Simulation summary

scalar-relativistic CCSD(T) run on an isolated pair of neutral V and Hg atoms, lowest electronic state found, relative to the separate atoms (remark: not checked against measurements) finished: interaction energy (1 Å apart) = 172.4 eV, interaction energy (1.1 Å apart) = 112.0 eV, interaction energy (1.2 Å apart) = 74.26 eV, interaction energy (1.3 Å apart) = 50.14 eV, interaction energy (1.4 Å apart) = 34.18 eV, interaction energy (1.5 Å apart) = 23.22 eV
scalar-relativistic LDA run on pair of neutral C and Te atoms in vacuum, lowest state found, E(AB) − E(A) − E(B) (remark: not checked against measurements) finished: interaction energy (1 Å apart) = 57.36 eV, interaction energy (1.1 Å apart) = 34.52 eV, interaction energy (1.2 Å apart) = 19.06 eV, interaction energy (1.3 Å apart) = 8.826 eV, interaction energy (1.4 Å apart) = 2.252 eV, interaction energy (1.5 Å apart) = -1.829 eV
scalar-relativistic Hartree-Fock run on pair of neutral Be and B atoms in vacuum, lowest state found, E(AB) − E(A) − E(B) (remark: not checked against measurements) finished: interaction energy (0.6 Å apart) = 48.63 eV, interaction energy (0.7 Å apart) = 33.30 eV, interaction energy (0.8 Å apart) = 23.63 eV, interaction energy (0.9 Å apart) = 16.75 eV, interaction energy (1 Å apart) = 11.66 eV, interaction energy (1.1 Å apart) = 7.444 eV
scalar-relativistic MP2 run on pair of neutral Sn and La atoms in vacuum, lowest state found, E(AB) − E(A) − E(B) (remark: not checked against measurements) finished: interaction energy (1.6 Å apart) = 31.83 eV, interaction energy (2.2 Å apart) = 0.919 eV, interaction energy (2.4 Å apart) = -1.121 eV, interaction energy (2.6 Å apart) = -2.116 eV
scalar-relativistic r²SCAN run on pair of neutral Rb and Ag atoms in vacuum, lowest state found, E(AB) − E(A) − E(B) (remark: not checked against measurements) finished: interaction energy (2.2 Å apart) = 0.402 eV, interaction energy (2.4 Å apart) = -0.627 eV, interaction energy (2.6 Å apart) = -1.169 eV
scalar-relativistic MP2 run on pair of neutral Cr and Br atoms in vacuum, lowest state found, E(AB) − E(A) − E(B) (remark: not checked against measurements) finished: interaction energy (0.9 Å apart) = 181.3 eV, interaction energy (1 Å apart) = 113.7 eV, interaction energy (1.2 Å apart) = 47.01 eV, interaction energy (1.3 Å apart) = 29.83 eV, interaction energy (1.4 Å apart) = 18.64 eV, interaction energy (1.5 Å apart) = 11.00 eV
scalar-relativistic PBE0 run on an isolated pair of neutral Ne and Hf atoms, lowest electronic state found, relative to the separate atoms (remark: not checked against measurements; lacks spin-orbit coupling, which matters here) finished: interaction energy (1.4 Å apart) = 13.28 eV, interaction energy (1.5 Å apart) = 8.656 eV, interaction energy (1.6 Å apart) = 5.745 eV, interaction energy (1.8 Å apart) = 2.620 eV, interaction energy (2 Å apart) = 1.306 eV, interaction energy (2.2 Å apart) = 0.741 eV
scalar-relativistic Hartree-Fock run on pair of neutral Ge and Tc atoms in vacuum, lowest state found, E(AB) − E(A) − E(B) (remark: not checked against measurements) finished: interaction energy (0.7 Å apart) = 631.1 eV, interaction energy (0.8 Å apart) = 382.4 eV, interaction energy (0.9 Å apart) = 242.2 eV, interaction energy (1 Å apart) = 156.5 eV, interaction energy (1.1 Å apart) = 102.1 eV, interaction energy (1.2 Å apart) = 67.51 eV
scalar-relativistic LDA run on an isolated pair of neutral B and Ti atoms, lowest electronic state found, relative to the separate atoms (remark: not checked against measurements) finished: interaction energy (0.1 Å apart) = 8153.9 eV, interaction energy (0.125 Å apart) = 5731.2 eV, interaction energy (0.15 Å apart) = 4235.5 eV, interaction energy (0.2 Å apart) = 2515.3 eV, interaction energy (0.25 Å apart) = 1586.6 eV, interaction energy (0.3 Å apart) = 1046.1 eV
scalar-relativistic r²SCAN run on pair of neutral Mg and La atoms in vacuum, lowest state found, E(AB) − E(A) − E(B) (remark: not checked against measurements; r2SCAN's free La atom has a configuration that isn't the lowest in CCSD(T)) finished: interaction energy (1.5 Å apart) = 23.05 eV, interaction energy (1.6 Å apart) = 16.34 eV, interaction energy (1.8 Å apart) = 8.285 eV, interaction energy (2 Å apart) = 4.279 eV, interaction energy (2.2 Å apart) = 2.107 eV, interaction energy (2.4 Å apart) = 0.789 eV
scalar-relativistic PBE0 run on pair of neutral Br and Ru atoms in vacuum, lowest state found, E(AB) − E(A) − E(B) (remark: not checked against measurements) finished: interaction energy (2.2 Å apart) = -2.998 eV
scalar-relativistic MP2 run on pair of neutral Li and Os atoms in vacuum, lowest state found, E(AB) − E(A) − E(B) (remark: not checked against measurements; lacks spin-orbit coupling, which matters here) finished: interaction energy (1.3 Å apart) = 7.015 eV, interaction energy (1.4 Å apart) = 4.366 eV, interaction energy (1.5 Å apart) = 2.580 eV, interaction energy (1.6 Å apart) = 1.311 eV, interaction energy (1.8 Å apart) = -0.283 eV, interaction energy (2 Å apart) = -1.062 eV
scalar-relativistic ωB97M-V run on pair of neutral Fe and Mo atoms in vacuum, lowest state found, E(AB) − E(A) − E(B) (remark: not checked against measurements) finished: interaction energy (2 Å apart) = 0.117 eV
scalar-relativistic LDA run on pair of neutral Re and Pt atoms in vacuum, lowest state found, E(AB) − E(A) − E(B) (remark: not checked against measurements) finished: interaction energy (1 Å apart) = 300.1 eV
scalar-relativistic Hartree-Fock run on pair of neutral Be and Tc atoms in vacuum, lowest state found, E(AB) − E(A) − E(B) (remark: not checked against measurements) finished: interaction energy (0.1 Å apart) = 11644.2 eV, interaction energy (0.125 Å apart) = 8015.2 eV, interaction energy (0.15 Å apart) = 5795.0 eV, interaction energy (0.2 Å apart) = 3394.8 eV, interaction energy (0.25 Å apart) = 2208.9 eV, interaction energy (0.3 Å apart) = 1499.1 eV
scalar-relativistic Hartree-Fock run on pair of neutral Al and Ge atoms in vacuum, lowest state found, E(AB) − E(A) − E(B) (remark: not checked against measurements) finished: interaction energy (0.2 Å apart) = 7960.4 eV, interaction energy (0.25 Å apart) = 5001.2 eV, interaction energy (0.3 Å apart) = 3275.0 eV, interaction energy (0.35 Å apart) = 2215.7 eV, interaction energy (0.4 Å apart) = 1545.9 eV, interaction energy (0.45 Å apart) = 1115.9 eV
scalar-relativistic ωB97M-V run on an isolated pair of neutral Mn and Rb atoms, lowest electronic state found, relative to the separate atoms (remark: not checked against measurements) finished: interaction energy (3.25 Å apart) = 0.127 eV, interaction energy (3.5 Å apart) = -0.024 eV
scalar-relativistic ωB97M-V run on an isolated pair of neutral Sc and Sb atoms, lowest electronic state found, relative to the separate atoms (remark: not checked against measurements) finished: interaction energy (0.25 Å apart) = 10958.2 eV, interaction energy (0.3 Å apart) = 7129.1 eV, interaction energy (0.35 Å apart) = 4806.8 eV, interaction energy (0.4 Å apart) = 3373.9 eV, interaction energy (0.45 Å apart) = 2450.1 eV, interaction energy (0.5 Å apart) = 1832.1 eV
scalar-relativistic ωB97M-V run on pair of neutral Mn and Se atoms in vacuum, lowest state found, E(AB) − E(A) − E(B) (remark: not checked against measurements) finished: interaction energy (0.6 Å apart) = 770.3 eV, interaction energy (0.7 Å apart) = 463.2 eV, interaction energy (0.8 Å apart) = 283.3 eV, interaction energy (0.9 Å apart) = 173.8 eV, interaction energy (1 Å apart) = 107.8 eV, interaction energy (1.1 Å apart) = 68.24 eV
scalar-relativistic CCSD(T) run on pair of neutral Ne and Na atoms in vacuum, lowest state found, E(AB) − E(A) − E(B) (remark: not checked against measurements) finished: interaction energy (0.1 Å apart) = 8369.0 eV, interaction energy (0.125 Å apart) = 5875.7 eV, interaction energy (0.15 Å apart) = 4343.2 eV, interaction energy (0.2 Å apart) = 2630.1 eV, interaction energy (0.25 Å apart) = 1712.3 eV, interaction energy (0.3 Å apart) = 1148.8 eV
scalar-relativistic ωB97M-V run on pair of neutral Kr and Ta atoms in vacuum, lowest state found, E(AB) − E(A) − E(B) (remark: not checked against measurements) finished: interaction energy (0.8 Å apart) = 547.2 eV, interaction energy (0.9 Å apart) = 342.1 eV, interaction energy (1 Å apart) = 219.6 eV
scalar-relativistic r²SCAN run on pair of neutral Ni and Re atoms in vacuum, lowest state found, E(AB) − E(A) − E(B) (remark: not checked against measurements) finished: interaction energy (0.8 Å apart) = 404.4 eV, interaction energy (0.9 Å apart) = 234.0 eV
scalar-relativistic r²SCAN run on pair of neutral N and Cs atoms in vacuum, lowest state found, E(AB) − E(A) − E(B) (remark: not checked against measurements) finished: interaction energy (0.2 Å apart) = 7102.3 eV, interaction energy (0.25 Å apart) = 4383.0 eV, interaction energy (0.3 Å apart) = 2891.6 eV, interaction energy (0.35 Å apart) = 2015.1 eV, interaction energy (0.4 Å apart) = 1453.1 eV, interaction energy (0.45 Å apart) = 1063.5 eV
scalar-relativistic r²SCAN run on pair of neutral N and Sn atoms in vacuum, lowest state found, E(AB) − E(A) − E(B) (remark: not checked against measurements) finished: interaction energy (0.15 Å apart) = 11427.9 eV, interaction energy (0.2 Å apart) = 6651.2 eV, interaction energy (0.25 Å apart) = 4128.1 eV, interaction energy (0.3 Å apart) = 2704.5 eV, interaction energy (0.35 Å apart) = 1867.3 eV, interaction energy (0.4 Å apart) = 1345.4 eV